DFT results

Within r2SCAN meta-GGA, Cu4GaP10 (R3m) is found to have a lattice constant a of 7.059 Å and a lattice constant c of 17.57 Å.

Within GGA-PBEsol, a beryllium dopant on an aluminum site (BeAl) in AlTa$_{2}$C MAX phase (substitution level 1/8) is found to have a density of states within about 0.4 eV of the Fermi level of 0.311 states/eV per atom.

A (100)-oriented surface of Pt-Pd-Cu compound Pt$_{8}$PdCu$_{2}$ (C2/m, monoclinic) (13.4 Å thick layer) was studied in r2SCAN meta-GGA, where its density of states within about 0.2 eV of the Fermi level equals 1.271 states/eV per atom.

A neutral Hf vacancy (site 2 of 2) in a sheet of Hf2ZrS4Se2 (36-atom cell, from the pure elements) was studied in SevenNet-l3i5+D3(BJ) (machine-learned potential), where its defect formation energy equals 7.1 eV.

Se substituting for S (site 1 of 4) in Hf2ZrNbS8 (P-3m1) (1 in 24) was studied in r²SCAN+SOC, where its density of states within about 0.4 eV of the Fermi level equals 0.217 states/eV per atom.

Within r2SCAN meta-GGA, a neutral In vacancy in Mg3NiIn3Ge2 (P31m) (27-atom cell) is found to have a mean outward shift of the defect site's first shell of neighbours of 0.004 Å and a largest shift of a host atom of 0.203 Å.

Within r2SCAN meta-GGA, Pb3CdSSe3 (P1) is found to have a computed widest gap near the Fermi level of 1.066 eV and a computed gap between filled and empty levels of 1.066 eV.

Within SevenNet-l3i5 (machine-learned potential), silver cadmium gallium oxide (AgCd$_{2}$GaO$_{4}$) (I$\bar{4}$2m, tetragonal) is found to have a shear modulus (Hill average) of 20.43 GPa, a Young's modulus (Hill average) of 57.29 GPa, an elastic constant C11 of 123.5 GPa, an elastic constant C12 of 97.65 GPa, an elastic constant C13 of 88.71 GPa and an elastic constant C33 of 97.47 GPa.

A 2D sheet of hafnium zirconium titanium selenide (Hf$_{2}$Zr$_{2}$TiSe$_{10}$) (Cm, monoclinic) (1L) was studied in r²SCAN+D3(BJ), where its ionization potential equals 5.8 eV.

Within r2SCAN meta-GGA, the Cu-Zn-Ga compound Cu$_{6}$ZnGa (P$\bar{6}$m2, hexagonal) is found to have a density of states within about 0.4 eV of the Fermi level of 0.280 states/eV per atom.

Zn substituting for Al (site 2 of 2) in In2AlP3 (Pm) (1 in 4) was studied in HSE06 hybrid DFT, where its computed widest gap near the Fermi level equals 1.976 eV and its computed gap between filled and empty levels equals 0.000 eV.

Al substituting for Ta in TaS2 (R-3m) (1 in 8) was studied in rVV10, where its substitution energy equals 0.5 eV.

Within DFT-LDA, a (001)-oriented surface of Mg-Sc-Zn compound MgScZn$_{3}$ (Cmcm, orthorhombic) (8.7 Å thick layer) is found to have a work function of 4.4 eV.

Within HSE12, Ga$_{6}$In$_{18}$SbSe$_{23}$ (P31m, trigonal) is found to have a computed widest gap near the Fermi level of 0.567 eV, a computed gap between filled and empty levels of 0.223 eV and a largest spin moment on one atom of 0.240 μB.

the Sc-Au-In-Sn compound Sc$_{8}$Au$_{6}$InSn (C2/m, monoclinic) was studied in PET-OMAD-S (machine-learned potential), where its volume equals 20 Å³ per atom.

Within GGA-PBEsol, Y2ZnSn (P21/m) is found to have a lowest optical phonon at the zone centre (negative if imaginary) of 62.65 cm⁻¹.

A (100) thin film of chromium diphosphide (CrP$_{2}$) (approximately 7 Å thick) was studied in GGA-PBEsol, where its work function equals 4.7 eV.

Within HSEsol, a 2D sheet of HgTeSe$_{2}$ (C2/m, monoclinic) (1L) is found to have an ionization potential of 6.0 eV.

A (001)-oriented surface of Rh-Co compound RhCo$_{2}$ (P4/nmm, tetragonal) (10.4 Å thick layer) was studied in HSE06 hybrid DFT, where its net moment equals 1.7 μB per atom.

Within WC, neutral antisite indium on the arsenic sublattice (InAs) (next to 4 Al) in indium gallium aluminum arsenide (InGa$_{2}$Al$_{3}$As$_{6}$) (Pmm2, orthorhombic) (24-atom supercell, elemental reference states) (remark: doubtful: it includes the strain energy of another functional's geometry) is found to have a defect formation energy of 3.3 eV.

Within r2SCAN meta-GGA, Sb substituting for Ge in Sr2Rh5Ge4 (Fmmm) (1 in 12) is found to have a lattice constant a of 5.803 Å, a lattice constant b of 10.12 Å, a lattice constant c of 14.34 Å, a mean distance from the doped site to its 5 nearest neighbours of 2.613 Å and a change in volume per atom of 1.268 %.

Within revM06, Cd4PbSn3S8 (Pmm2) (remark: doubtful: it includes the strain energy of another functional's geometry) is found to have an energy of mixing from Pb5Sn3S8 and Cd5Sn3S8 in the Pmm2 structure of -5.440 meV/atom.

Pb$_{4}$At$_{7}$I (Cm, monoclinic) was studied in HSE06 hybrid DFT, where its computed band gap equals 2.2 eV.

KClF6 (R-3) was studied in PET-MAD-S 1.6+D3(BJ) (machine-learned potential), where its lowest optical phonon at the zone centre (negative if imaginary) equals 71.47 cm⁻¹.